Computed values

formula  space group  case  theory  result  expt.
RbN₂  I4/mmm  -0.75% biaxial strain in the (100) plane  DFT (LDA)  lowest zone-centre optic mode frequency (negative when imaginary) 192.4 cm^-1  -
WTiCAl  R3m  -  PET-MAD-S 1.6 (machine-learned potential)  lowest zone-centre optic mode frequency (negative when imaginary) 159.5 cm^-1  -
Ti₂ZrPb₃O₉  Cmm2  -  MACE-MPA-0 (machine-learned potential)  lowest zone-centre optic mode frequency (negative when imaginary) 52.23 cm^-1  -
hexagonal close-packed zirconium  -  -  CHGNet 0.3.0 (machine-learned potential)  lowest zone-centre optic mode frequency (negative when imaginary) 41.43 cm^-1  -
hcp gold  P6₃/mmc  +1.6% biaxial strain in the (11-20) plane, other dimensions held  PBE+D3  lowest zone-centre optic mode frequency (negative when imaginary) 21.60 cm^-1  -
InBGaAl₂P₅  R3m  -  DFT-PBEsol  lowest zone-centre optic mode frequency (negative when imaginary) 48.21 cm^-1  -
anatase-type zirconia  -  +1.5% biaxial strain in the (001) plane  DFT-PBEsol  lowest zone-centre optic mode frequency (negative when imaginary) 136.6 cm^-1; one-third of the trace of the high-frequency dielectric tensor 4.494; directionally averaged long-wavelength refractive index 2.120; birefringence (n_e − n_o) -0.043  unstrained ZrO2 (baddeleyite, P21/c): size of the birefringence = 0.07 (greatest minus least index); unstrained ZrO2 (phase not stated): refractive index = 2.2 (at 633 nm); unstrained ZrO2 (tetragonal, P42/nmc): electronic permittivity = 4.9 (average over directions)
dhcp aluminum  -  -  DFT (r2SCAN)  lowest zone-centre optic mode frequency (negative when imaginary) 96.55 cm^-1  -